{"compound": "monoclinic ZrO2", "space_group": "P21/c", "system": "complex formed by Sc substituting for Zr and Cl substituting for O (Sc_Zr–Cl_O), charge -1, spin 1/2, on the O site with 3 Zr at a mean 2.09 Å, about C1 symmetry, nucleus: Zr with 7 O at 2.05 to 2.30 Å, 3.29 Å from the atom with the most spin", "method": "PBEsol on HSE06 geometries", "remark": "not checked against measurements", "CQ(⁹¹Zr) [MHz]": -20.2}